DFT results

Calculations on a pair made of a hafnium-on-silicon substitution and a zirconium-on-silicon substitution in α-quartz SiO2 (charge +1, spin 1/2, about C1 symmetry, nucleus: Hf with 4 O at 1.90 to 2.08 Å, part of the defect, 2.08 Å from the atom with the most spin) with HSE06 hybrid DFT (remark: the isotropic part lacks core polarization) yield an isotropic ¹⁷⁷Hf hyperfine coupling a of -26.1 MHz and an axial ¹⁷⁷Hf hyperfine coupling b (A∥ = a + 2b) of 4.33 MHz.
Calculations on La on Hf's site next to Ta on Hf's site in HfO2 (space group Pca21) (charge -3, spin 1/2, about C1 symmetry, nucleus: Hf with 7 O at 2.07 to 2.50 Å, 3.05 Å from the atom with the most spin) with DD-PBE0 on HSE06 geometries (remark: hardly checked against measurements for such a metal; the electron may be partly the host's own; the isotropic part lacks core polarization) yield an isotropic ¹⁷⁷Hf hyperfine coupling a of 31.5 MHz and an axial ¹⁷⁷Hf hyperfine coupling b (A∥ = a + 2b) of 4.44 MHz.